LAK on r²SCAN geometries predicts that a Zn atom (bonded to 5 O; 3.97 Å from the defect) at an O vacancy (charge +2; the missing O was bonded to 1 In, 1 Ga and 2 Zn; nearest metals Zn at 1.9 Å, Ga at 2.1 Å, Zn at 2.5 Å, In at 3.0 Å and Ga at 3.1 Å) in am-InGaZnO4 (remark: such values missed their lab check; a learned potential made the glass; the sign means little, as η is near 1) has a C_Q(⁶⁷Zn) of -13.9 MHz.